First-principles data

r²SCAN+rVV10 predicts that a (110)-oriented V3CoNi2 surface (space group P4/mmm, No. 123) (5.3 Å thick film) has a WF of 4.50 eV.